At the r2SCAN meta-GGA level, a silicon–nitrogen defect pair (Si_C–N_i) in 4H-SiC (4H polytype, charge +1, C1 symmetry, local vibrational mode: the 3rd highest of 5, in a phonon gap) shows a squared amplitude of the normalized mass-weighted eigenvector on a C atom 2.10 Å from the defect Si of 0.32, a fraction of the mode's kinetic energy localized on the defect's Si atom of 0.16, a fraction of the mode's kinetic energy on one Si atom 2.10 Å from the defect Si atom of 0.10, a squared amplitude of the normalized mass-weighted eigenvector on a C atom 2.40 Å from the defect Si of 0.07 and a fraction of the mode's kinetic energy on one Si atom 2.18 Å from the defect Si atom of 0.03. According to RPBE + transition-state theory with a kT/h prefactor, a regular Si-N bond near the interface of nitrided SiO2 on the polar faces of 4H-SiC (1.6 Å into the amorphous SiO2 from interface 1, the Si face, (0001), of 4H-SiC against nitrided SiO2, total charge 0, reaction: Si-N + HF → Si-F + H-N) (remark: one path at one site in one model; may include a change elsewhere in the stack; not checked against measurements) has an order of magnitude, log10(k/s⁻¹), of the forward rate with zero-point vibrational energy correction at 125 °C of -2.6, an order of magnitude, log10(k/s⁻¹), of the forward rate with zero-point vibrational energy correction at 400 °C of 4.0, a log10(k_reverse [s⁻¹]) at 125 °C, incl. ZPE of 0.0 and a log10(k_reverse [s⁻¹]) at 400 °C, incl. ZPE of 5.5. At the DFT (PBEsol) level, vacancy-mediated tantalum diffusion on the tin sublattice in rutile SnO2 (space group No. 136) (path: the lowest for long-range travel along one line, charge -3) (remark: not checked against measurements) shows a lowest principal value of the migration dipole tensor, P_saddle − ⟨P_ground⟩ with the ground state averaged over its orientations (positive when it dilates the lattice) of -10.4 eV, a ΔP_2 (ΔP_1 ≤ ΔP_2 ≤ ΔP_3), principal values of the saddle-point elastic dipole minus the orientation-averaged ground-state dipole, positive = expansive of -6.9 eV and a ΔP_max, largest principal elastic dipole of the transition state after subtracting the orientation-averaged ground-state dipole (positive for dilatation of the crystal) of 16.2 eV. At the LAK on r²SCAN geometries level, a Ga atom (bonded to 4 O; 3.04 Å from the defect) at interstitial H (charge -1; as H on metal; nearest metals Zn at 1.6 Å, Zn at 1.7 Å, Ga at 2.5 Å, Zn at 2.5 Å and Ga at 3.0 Å) in amorphous In-Ga-Zn oxide (In:Ga:Zn = 2:1:3) (remark: such values missed their lab check; a learned potential made the glass; usually not the lowest form at this charge) shows a ⁷¹Ga NMR quadrupolar coupling parameter C_Q of 19.6 MHz. According to r²SCAN+rVV10, the reaction H2 → H* + H* (dissociative adsorption) on clean GaN(10-10) (0.99 nm² simulation cell) (remark: not checked against measurements) has an E_ads of the unreacted molecule (negative = bound) of -0.18 eV, a reaction energy with the separated reactants as the zero of energy, to the product of -1.45 eV and a reaction energy at the most stable site found, from separated reactants to product of -1.93 eV. According to r²SCAN+rVV10, a P adatom on Re(0001) has a nearest-neighbor Re distance at the saddle point of the minimum-barrier hop of 2.29 Å, a height above the topmost atom of the clean surface at the saddle point of the lowest-barrier hop of 1.82 Å, a Bader charge in the transition state (TS) of the easiest hop of -0.44 e and a Hirshfeld spin moment (absolute value) of the diffusing adatom at the top of the lowest hopping barrier of 0.00 μ_B. According to DFT-LDA, layered hexagonal AlN (layers constrained to be planar) with 8.33% of the cations replaced by Y atoms that fill adjacent basal planes one after another (Al44Y4N48 supercell, zero stress) (remark: not checked against measurements) has a unit-cell edge length a of 3.344 Å and a c of 4.185 Å. According to LAK on r²SCAN geometries, a hydroxyl's O at an O vacancy holding two H (charge +2) in a-InGaZnO (In:Ga:Zn = 4:1:1) (remark: such values missed their lab check; a learned potential made the glass; some sites aren't minima in HSE06; some sites include a lasting rearrangement of the glass) has a mean magnitude of the ¹⁷O quadrupolar coupling constant C_Q over 7 sites of 5.51 MHz, a smallest absolute ¹⁷O quadrupole coupling constant C_Q among 7 sites of 3.67 MHz, a highest absolute value of C_Q(¹⁷O) across 7 sites of 6.43 MHz and a 1σ width of the distribution of oxygen-17 quadrupolar coupling (C_Q) magnitudes over 7 sites of 0.92 MHz. According to r²SCAN+rVV10, the band of the Si-B stretch of BH2 bonded to two Si (mixed with the wag of BH2 bonded to two Si; the higher in wavenumber of 2 such; one mode per cell) at the reacting site after the step BH3(g) + H* → BH2* + H2(g) (at a surface Si atom) on hydrogen-terminated Si(001) 2×1 surface (slab model with a cell area of 2.4 nm²) (remark: not checked against measurements; other bonds also changed, which the equation doesn't show; the product may have lower forms) has an IR intensity per cell with the field normal to the surface of 0.6 km/mol. At the G0W0@ωB97X-D3(BJ)//ωB97X-D3(BJ) level, gaseous InMe2(NC4H8) (name: dimethyl(pyrrolidino)indium) (remark: not checked against measurements) shows a BE of occupied level 8 (levels counted from the highest, degeneracies grouped) of 13.7 eV, a BE of occupied level 9 (levels counted from the highest, degeneracies grouped) of 14.5 eV, a BE of occupied level 10 (levels counted from the highest, degeneracies grouped) of 15.6 eV, a BE of occupied level 11 (levels counted from the highest, degeneracies grouped) of 16.3 eV, a BE of occupied level 12 (levels counted from the highest, degeneracies grouped) of 18.6 eV and a BE of occupied level 13 (levels counted from the highest, degeneracies grouped) of 18.8 eV. According to HISS, an O vacancy near the interface of HfO2/SiO2 on Si(001) (model 2) (depth 3.1 Å into a-HfO2 from the second SiO2–HfO2 interface (interface 3), bonded to 3 Hf) (remark: one site in one model; not converged with the cell's size; the same calculation in HSE06 missed its lab check) has an ε(+1/0) − E_VBM, Si of 1.25 eV. According to DD-r²SCAN, Mg on Zr's site in monoclinic ZrO2 (space group P21/c) (net spin 2 μB at charge +2 and 1 μB at charge +1) (remark: the same atoms are lower as another defect; the host also self-traps holes; such values missed their lab check) has an E_opt (vertical), hole photoionization to the valence band from charge +2 of 1.99 eV. According to DFT (PBEsol), the band of the skeletal bend at Si bonded to two C, N and O (mixed with the antisymmetric Hf-O stretch of O bonded to two Hf and Si; the higher in wavenumber of 2 such; one mode per cell) at the reacting site after the step SiMe2(NMe2)2 → SiMe2(NMe2)* + NMe2* on bare monoclinic HfO2 (-111) slab (slab model with a cell area of 1.3 nm²) (remark: not checked against measurements; the product may have lower forms; less sure, as it couples to atoms that were held) has an IR intensity per cell with the field normal to the surface of 5.1 km/mol. According to harmonic transition-state theory on r²SCAN+rVV10//rev-vdW-DF2, the reaction TiF* + H* → Ti* + HF* on Si/Ti-terminated Ti5Si3(0001) (remark: the same calculation in rev-vdW-DF2 missed its lab check on barriers; run without spin, with rev-vdW-DF2's change with spin added; the program warned about an electronic state) has a log10(k_f/s⁻¹) at 200 °C, per site at unit coverages of -21.6, a log10(k_f/s⁻¹) at 300 °C, per site at unit coverages of -15.4, a log10(k_f/s⁻¹) at 400 °C, per site at unit coverages of -11.1 and a log10 of the reverse rate constant in s⁻¹ at 300 °C, per site at unit coverages of 12.9. At the r²SCAN-D4/SMD//B3LYP-D4 level, the aqueous cleavage of the Si-O bond of Si(OH)2F-OH by two HF (1 M pre-complexed etchant, +3 explicit H2O, associative route) (remark: this method missed its lab check) shows a ΔG‡ at 25 °C (maximum rise in G from the reactants or any prior minimum) of 36.7 kJ mol⁻¹ and a log10 of the reaction rate per bond in 1/s from the Eyring equation at 25 °C with the preassociated etchant complex at 1 M of 6.4. According to r2SCAN meta-GGA, a silicon–yttrium defect pair (Si_Al–Y_Al) in wurtzite AlN (q = 0, point group C1) has a ⟨d(Si–N)⟩ over 3 N neighbors of the defect Si of 1.798 Å and a total spin magnetic moment of 1 μ_B. According to transition-state theory with Eckart tunneling on PBE0-D3(BJ)//ωB97X-D3(BJ), the gas-phase protolysis Ti(N(CH3)2)2Cl2 + N2H4 → Ti(N(CH3)2)(NH2NH)Cl2 + HN(CH3)2 (remark: the same calculation in ωB97M-V missed its lab check on rates) has a log10 k_HPL at 100 °C (k in cm³/molecule/s) of -18.5, a log10 k_HPL at 200 °C (k in cm³/molecule/s) of -18.0, a log10 k_HPL at 300 °C (k in cm³/molecule/s) of -17.6 and a log10 k_HPL at 400 °C (k in cm³/molecule/s) of -17.3. At the optB88-vdW//rev-vdW-DF2 level, SiClF3(a) → SiF3(a) + Cl(a) on Si-terminated t-WSi2(112) predosed to a coverage of 9.6 F atoms/nm² (periodic surface cell of 1.24 square nanometres) (remark: the same calculation in rev-vdW-DF2 missed its lab check on clean surfaces' barriers; the surface itself rearranges; the layer rearranges into a higher form than its reference, and a lower one may exist; an adsorbed state may be short-lived; the barrier may be too high, as the path starts above the reactants' lowest state; may include a further rebuilding of the surface) shows a reverse activation barrier from the separately adsorbed products of 1.91 eV. At the RPBE//rev-vdW-DF2 level, the reaction Cu(acac)2(g) + 3/2 [AlCl3]2(g) + 5/2 H2(g) → CuAl(s) + 2 Al(acac)Cl2(g) + 5 HCl(g) (acac: acetylacetonate) (remark: this method missed its lab check, putting depositions too far uphill) shows a ΔE_elec of reaction of 0.69 eV, a reaction Gibbs energy at 200 °C with all gaseous species at partial pressures of 1 bar of -0.70 eV, a reaction Gibbs energy at 300 °C with all gaseous species at partial pressures of 1 bar of -0.98 eV and a reaction Gibbs energy at 400 °C with all gaseous species at partial pressures of 1 bar of -1.26 eV. At the ωB97M-V/C-PCM//B3LYP-D4 level, the aqueous cleavage of the Ti-O bond of Ti(OH)3-OTi(OH)3 (a cluster model of TiO2) by acid hydrolysis with H3O⁺ (2 further explicit waters, etchant at 1 mol/L, hydrolysis) (remark: this method missed its lab check; includes the metal's uptake of water; the metal may hold too few waters; forms with a further bridge, which can be much lower, were left out) shows a complexation free energy at 25 °C (reactant complex minus separated reactants) of -36.4 kJ mol⁻¹, a Gibbs free energy of activation for Ti–O bond cleavage at 25 °C relative to the separated reactants of -5.9 kJ mol⁻¹ and a relative Gibbs energy of the post-reaction complex (25 °C, separated reactants as zero) of -1.5 kJ mol⁻¹. According to LAK on r²SCAN geometries, an O atom (bonded to 2 In, 1 Ga and 1 Zn; to 1 In, 1 Ga and 1 Zn without the defect; 3.44 Å from the defect) at an O vacancy with one H 2.1 Å away (charge -1; as H on metal; the missing O was bonded to 3 In; the metals nearest to the vacant site are In at 1.8 Å, In at 2.1 Å, In at 2.5 Å, In at 3.7 Å and In at 3.7 Å) in a-InGaZnO (In:Ga:Zn = 3:1:2) (remark: such values missed their lab check; a learned potential made the glass; the structure isn't a minimum in HSE06; it may ionize in a larger cell; metals trap two of the electrons, and in HSE06 such forms are almost never as stable as charge +1) has a ¹⁷O NMR quadrupolar coupling parameter C_Q of -2.63 MHz. According to TASK on r²SCAN geometries, Cl-doped wurtzite CdS (P6₃mc) with Cl on 1.39% of the S sites (2.8×10²⁰ cm⁻³) (neutral dopants in a periodic supercell, lattice constants fixed at the undoped r2SCAN+rVV10 values, without SOC) (remark: not checked against measurements) has a number of free electrons per dopant atom of 1. At the r²SCAN+rVV10 level, a Ru atom (bonded to 3 Ti of the surface) of reacted RuO4 (split into Ru (on Ti) and 4 × O (on Ti)) on bare TiN(111), ending in Ti (θ = 1.08 nm⁻²) (remark: other products may be lower) shows a length of the shortest bond from ruthenium to surface titanium of 2.31 Å, a maximum Ru–Ti bond distance to the substrate of 2.43 Å and a z coordinate relative to the highest non-hydrogen atom of the slab without adsorbate of 1.8 Å. According to rev-vdW-DF2, the reaction TaHCp2(NH)* → TaHCp2* + NH* on N-terminated ε-TaN(10-11) (remark: this method puts whole depositions too far uphill; an adsorbate's ring lies on the surface, and has nearly left its metal) has a ΔE of reaction with adsorbates at infinite separation of -0.31 eV. According to r2SCAN meta-GGA, Zn_Al substitution at the Σ5 (310)[001] STGB in Cu3Au-type Al3Sc (boundary loaded with 0.95 solute atoms per nm²) (remark: not checked against measurements) has a segregation energy relative to the equivalent site in bulk Al3Sc (negative if bound), most stable site of -0.27 eV. At the DFT (PBEsol) level, a single Au adatom at a close-packed step of Al(100) (remark: the same calculation in r2SCAN+rVV10 missed its lab check on metal adatoms) shows a step-foot adsorption energy, E_ads = E(slab+atom) − E(slab) − E(atom) of -4.529 eV. According to r2SCAN meta-GGA, an O atom (bonded to 1 In, 1 Ga and 1 Zn; 3.34 Å from the defect) at an O vacancy holding one H (charge -1; as H on metal; the missing O was bonded to 1 In and 2 Ga; nearest metals Ga at 1.7 Å, In at 1.8 Å, Ga at 2.1 Å, Ga at 3.0 Å and Ga at 3.5 Å) in a-InGaZnO (In:Ga:Zn = 2:3:1) (remark: not checked against measurements; a learned potential made the glass; the structure isn't a minimum in HSE06; metals trap two of the electrons, and in HSE06 such forms are almost never as stable as charge +1; includes a lasting rearrangement of the glass; without the cell's charged background, about 0.2 eV higher per unit of positive charge; with the core hole its sign may differ) has an initial-state O 1s core-level binding energy shift relative to the O average in the defect-free film of -0.39 eV and an initial-state O 1s core-level binding energy shift relative to the same atom in the defect-free structure of -0.21 eV. According to r2SCAN meta-GGA, an O atom (bonded to 1 In and 2 Zn; 2.74 Å from the defect) at an O vacancy holding one H (charge -1; as H on metal; the missing O was bonded to 4 In; nearest metals In at 1.5 Å, In at 2.1 Å, In at 2.2 Å, In at 2.5 Å and Zn at 3.7 Å) in amorphous In-Ga-Zn oxide (In:Ga:Zn = 5:1:6) (remark: not checked against measurements; a learned potential made the glass; it may ionize in a larger cell; metals trap two of the electrons, and in HSE06 such forms are almost never as stable as charge +1; without the cell's charged background, about 0.2 eV higher per unit of positive charge; with the core hole its sign may differ) has an initial-state O 1s core-level binding energy shift relative to the O average in the defect-free film of -0.35 eV and an initial-state O 1s core-level binding energy shift relative to the same atom in the defect-free structure of 0.31 eV. According to RPBE//rev-vdW-DF2, Mo(CH2CHCH2)Cp(CO)2 adsorbed on Mo(111) (remark: the same calculation in rev-vdW-DF2 missed its lab check; some starts fell apart, so it may be short-lived) has an energy of adsorption (negative = exothermic) of -2.05 eV. At the r2SCAN meta-GGA level, an N dangling bond (backed by three Ga) with added F near the interface of SiO2 on the polar faces of GaN (1.1 Å into the GaN from interface 2, the N face, (000-1), of GaN against SiO2) (remark: one site in one model; the site was built around H, so may be tight; a lower structure may be missing; a nearby site is lower; a lower state of another sort isn't counted; not checked against measurements) shows a binding energy of F relative to a free F atom (positive if bound), charge state 0 before and after binding of 1.61 eV and a binding energy with respect to free atomic fluorine (positive if favorable) for a Fermi level at the GaN valence band edge of 1.61 eV. According to rev-vdW-DF2, Ta(CH3)3Cl2(ads) → Ta(CH3)2Cl2(ads) + CH3(ads) on the Al-terminated (110) surface of Al3Ta at a C2H5 precoverage of 5.0 nm⁻² (periodic surface cell of 1.4 square nanometres) (remark: this method missed its lab check on clean surfaces' barriers; the barrier may be too high, as the path starts above the reactants' lowest state; a lower path may have been missed; DFT didn't follow the whole path) has a reaction barrier measured from the adsorbed reactant of 1.54 eV and an apparent activation barrier, referenced to the gas-phase reactant of 1.12 eV. According to PBEsol on HSE06 geometries, a magnesium–zinc defect pair (Mg_Ga–Zn_Ga) in β-Ga2O3 (charge -1, spin 1/2, on the Ga site with 4 O at a mean 1.84 Å and the Ga site with 6 O at a mean 2.00 Å, about C1 symmetry, nucleus: Ga with 6 O at 1.94 to 2.10 Å, 3.4 Å from the atom with the most spin) has a nuclear quadrupole coupling constant (NQCC) of gallium-69 of -12.6 MHz and a Voronoi spin population of the atom of -0.001 electrons.